LAK ΔSCF on r²SCAN geometries run on TaN(001)/a-Al2O3/TaN(001) MIM structure with 4.8 added oxygen atoms per nm², Al atom (bonded to 4 O at 1.75 to 1.79 Å; 5.0 Å into the amorphous Al2O3 from the electrode's outer plane) in a stack (remark: atoms' shifts narrowly missed their lab check; one small model of the interface; the stack has a lower, rebuilt form; the oxide's binding energies are probably too high) finished: Fermi-level-referenced Al 2p binding energy (calibrated with one measured line) = 75.59 eV
rev-vdW-DF2//r²SCAN+rVV10 run on clean Si(001)-2×1, reaction SiH3CH3(g) → SiH2CH3* + H* (dissociative adsorption) at the two atoms of one dimer (bare Ge and bare Ge), 2.36 nm² cell (remark: not checked against measurements) finished: ΔE_ads before reaction (negative if bound) = -0.46 eV, energy of the product relative to the separated reactants = -1.41 eV